Compound; System; Functional; Remark; Quadrupole coupling C_Q of ⁶⁷Zn [MHz]
InGaZnO₄ (amorphous, low density, 5.53 g/cm³); "Zn atom (bonded to 4 O; to 5 O without the defect; 2.49 Å from the defect) at an O vacancy holding two H (charge 0; as two H on metals; the missing O was bonded to 2 In and 2 Zn; nearest metals In at 2.0 Å, Zn at 2.2 Å, In at 2.3 Å, Zn at 2.5 Å and Zn at 3.5 Å)"; HSE06 on r2SCAN geometries; "such values missed their lab check; a learned potential made the glass; the sign means little, as η is near 1"; 15.8